Simulation summary

* KNaNbOF5 (P4/nmm, no. 129), point defect Vac(Na)^{0}, 36-site supercell, all Δμ = 0 relative to the elemental phases: DFT-PBEsol E_form 6.36 eV
* ordered GaAs0.625Sb0.375 (P-4, no. 81), point defect Ga(Sb)^{0} (site 1 of 2), 32-site supercell, all Δμ = 0 relative to the elemental phases: DFT-HSE06 (remark: doubtful: it includes the strain energy of another functional's geometry) E_form 1.89 eV
* ordered Hf0.5Zr0.5SnO4 (Pm, no. 6), point defect Vac(O)^{0} (next to 2 Sn and 1 Zr), 24-site supercell, all Δμ = 0 relative to the elemental phases: DFT-r2SCAN E_form 4.18 eV
* NaLuRuH6 (F-43m), neutral He interstitial, 36-atom cell, from the pure elements: BLYP (remark: doubtful: it includes the strain energy of another functional's geometry) E_form 1.41 eV
* NbReS2Te2 (Imm2, no. 44), point defect Vac(S)^{0} (next to 2 Nb and 1 Re), 36-site supercell, all Δμ = 0 relative to the elemental phases: DFT-PBEsol E_form 3.66 eV
* scheelite LiYF4, point defect Y(Li)^{0}, 24-site supercell, all Δμ = 0 relative to the elemental phases: r²SCAN-L (remark: doubtful: it includes the strain energy of another functional's geometry) E_form 3.33 eV
* Hf2Ni3CuAl2 (P3m1, no. 156), point defect Al(Ni)^{0} (next to 3 Al, 4 Hf and 4 Ni), 32-site supercell, all Δμ = 0 relative to the elemental phases: DFT (LDA) (remark: doubtful: it includes the strain energy of another functional's geometry) E_form 0.49 eV
* ordered Ge0.375Si0.625 (P-4m2, no. 115), point defect H(i)^{0}, 32-atom host supercell, Ge-rich regime: mBEEF (remark: doubtful: it includes the strain energy of another functional's geometry) E_form 1.90 eV